First-principles data

## the reaction Rh(C2H4)2(acac)* → Rh(C2H4)2* + acac* on Rh(111) precovered with 5.1 C2H5 per nm², 1.57 nm² cell, acac: acetylacetonate
rev-vdW-DF2 results
remark: this method missed its lab check on clean surfaces' barriers; DFT didn't follow the whole path
activation barrier from the adsorbed reactant: 2.69 eV
energy of the transition state relative to the gas-phase reactant: 2.00 eV

## elementary step CH2CHC* + * → CHCHC* + H* on Ir(100)
r2SCAN+rVV10//rev-vdW-DF2 results
remark: the same calculation in rev-vdW-DF2 missed its lab check
activation barrier from the adsorbed reactant: 0.51 eV

## the reaction acac* → CH3C(CH)O* + CH3CO* on Co/Si-terminated CoSi2(110), acac: acetylacetonate
r2SCAN+rVV10//rev-vdW-DF2 results
remark: the same calculation in rev-vdW-DF2 missed its lab check
activation barrier from the adsorbed reactant: 0.64 eV

## elementary step CHCHCHCHC* → CCHCHCHC* + H* on the Al/Cu-terminated θ-CuAl2(101) surface
rev-vdW-DF2 results
remark: this method missed its lab check; the surface itself rearranges
activation barrier from the adsorbed reactant: 1.30 eV